Simulation summary

## CaFe2O4-type NaTi2O4
HSE results
calculated E_gap: 0.00 eV

## Mn2N (dimanganese nitride) (C2/m, monoclinic)
r²SCAN results
net spin moment: 0.00 μB per atom